Ta3Ru [Fm-3m], (110) surface, 6.8 Å film
functional: r²SCAN+SOC
WF: 4.64 eV

IrPtSi [F-43m], (110) surface, 9.9 Å film
functional: vdW-DF
density of states N(E) averaged over approximately E_F ± 0.2 eV: 0.444 states/eV per atom

YScSe2 [P4/mmm], neutral Sc-on-Se antisite (next to 4 Sc and 2 Y), 32-atom cell
functional: r2SCAN meta-GGA
average outward movement of the atoms coordinating the defect site: -0.027 Å
greatest distance moved by any host atom: 0.581 Å

MoSSe [Pmma, orthorhombic], nanosheet, layer number N = 1
functional: r²SCAN+rVV10
remark: doubtful: it includes the strain energy of another functional's geometry
formation energy per atom: -0.83 eV/atom

CaCu₂O₃ [Pmmn, orthorhombic], Co incorporated on the Ca sublattice (CoCa), 1-in-8 replacement
functional: HSE06 hybrid DFT
remark: doubtful: the cell isn't fully relaxed
density of states N(E) averaged over approximately E_F ± 0.4 eV: 0.000 states/eV per atom
net spin magnetic moment per cell: 5 μ_B
highest spin magnetic moment among all atomic sites: 2.633 μ_B

V₅MoMn₄ (101) [P4/mmm, tetragonal], 11.3-Å-thick slab
functional: HSE06 hybrid DFT
WF: 3.95 eV

Ba₂Pd₃AuSn₄ [P4̄m2, tetragonal], neutral Pd interstitial (Pdᵢ), 30-atom supercell, referenced to the pure elements
functional: PET-OMat-S (machine-learned potential)
ΔE_f: 0.17 eV

HfZr₂Ru₃ [P3̄m1, trigonal]
functional: DFT (PBEsol)
calculated bandgap: 0.00 eV